Computed values

| Formula | Symmetry | Case | Method | Result |
|---|---|---|---|---|
| Al7BN8 | Cm | paired Al-on-B and B-on-Al antisites, charge: 0 | r²SCAN | energy to exchange two nearby atoms -0.96 eV |
| Tl2K2Se2S | C2/m | - | r²SCAN+rVV10 | nearest neighbours (Tl–S) 2.65 Å; nearest neighbours (Tl–Se) 2.86 Å; nearest neighbours (K–S) 3.14 Å |